Simulation summary

When a sheet of SnZrBr6 in C2/m (1 layer) is calculated with HSE06+D3, the conduction band minimum below the vacuum level is 4.08 eV.
We ran DFT (r2SCAN) on an ultrathin sheet of LiInI4O12 and found that its conduction band minimum below the vacuum level is 3.49 eV.